Computed values

Within HSE06+D3(BJ), Ta<sub>2</sub>W<sub>2</sub>Se<sub>6</sub>TeS in Cm (remark: doubtful: the cell and its end members may not have kept one structure) is found to have an excess enthalpy over a mechanical mixture of Pm TaWSe<sub>3</sub>Te and Pm TaWSe<sub>3</sub>S of 0.801 meV/atom.